Simulation summary

Within HSE, In substituting for P near the pseudomorphic In0.5Ga0.5As/InP(001) interface (depth 5.2 Å in InP from interface 1, 4 In nearest neighbours) (remark: one site in one model; shallow levels aren't counted) is found to have a stable charge state at the VBM of In0.5Ga0.5As of 1 e and a stable charge state at the CBM of In0.5Ga0.5As of -1 e.